When Fe3Ni5 (space group No. 166) (+1.6% equibiaxial strain in (0001)) is calculated with DFT-PBEsol, the a-axis length is 2.507 Å, the c-axis length is 48.15 Å, the density ρ is 8.761 g/cc, the mean nearest-neighbour distance is 2.465 Å, the shortest Ni–neighbor distance in the first coordination shell is 2.460 Å and the longest center-to-vertex distance in the Ni coordination polyhedron is 2.507 Å.